Computed values

[PBEsol] R8 tin: crystallographic density Dx = 6.525 g/cm3, ⟨dNN⟩ = 2.847 Å, cell parameter a = 11.28 Å, c = 6.586 Å, average distance from the Sn site to its 4 nearest neighbors = 2.873 Å [experiment: Sn (β (white), I41/amd): density 7290 kg/m³, or 7.29 g/cm³ (293 K)]